DFT results

| crystal | space group | functional | result |
|---|---|---|---|
| YAgVO4 | P4/nmm, tetragonal | PBE+U | maximum spin magnetic moment on a single atom 0.330 Bohr magnetons |
| ilmenite cadmium metastannate | - | PBEsol | volume per atom 13.1 Å³/atom |